First-principles data

* magnesium vanadium oxide (MgV$_{2}$O$_{3}$) (P-3m1): r2SCAN+U volume 10 Å³ per atom
* NaTiC$_{2}$N$_{4}$ (R-3m), double counting: fixed, bands: r2scan, kelvin: 600: r2SCAN+DMFT at 600 K with a fixed double counting magnetic ions' share of the states at the poorer edge of the gap by DMFT, taken as 0 if there is no gap or a wide band sets it 0.00 %